Simulation summary

| formula | symmetry | system | theory | remark | result |
|---|---|---|---|---|---|
| SrMgZn2Ge2 | P-3m1 | -2.4% biaxial strain in the (0001) plane, other dimensions held | LDA | - | near-Fermi-level density of states (DOS, window half-width ≈ 0.2 eV) 0.167 states/eV per atom |
| Pt3Mg2Cu | P-3m1 | - | OFR2 | - | near-Fermi-level density of states (DOS, window half-width ≈ 0.2 eV) 0.485 states/eV per atom |
| Cs3AgTe | P6_3/m | - | HSE12s | doubtful | near-Fermi-level density of states (DOS, window half-width ≈ 0.2 eV) 0.342 states/eV per atom |
| TaNbWMo | P4mm | - | SCAN+rVV10 | - | near-Fermi-level density of states (DOS, window half-width ≈ 0.2 eV) 0.568 states/eV per atom; ⟨vF⟩ 7.651 10⁵ m/s |
| Au4PdSn3 | Pmm2 | - | HSE06 | - | near-Fermi-level density of states (DOS, window half-width ≈ 0.2 eV) 0.340 states/eV per atom |
| VPSe | Immm | - | r2SCAN | - | near-Fermi-level density of states (DOS, window half-width ≈ 0.2 eV) 0.375 states/eV per atom; spin polarization around the Fermi energy 53.02 %; max. atomic spin moment ms 0.910 μ_B |
| Ag2InSnSb2 | R3m | -2.25% uniaxial strain along [0001], other dimensions held | r2SCAN | - | near-Fermi-level density of states (DOS, window half-width ≈ 0.2 eV) 0.351 states/eV per atom; E(ε) − E(0) 2.965 meV/atom; σ (uniaxial, tension positive) -1.692 GPa |
| V2Ru3Ir3 | P-6m2 | - | HSE12s | - | near-Fermi-level density of states (DOS, window half-width ≈ 0.2 eV) 0.789 states/eV per atom |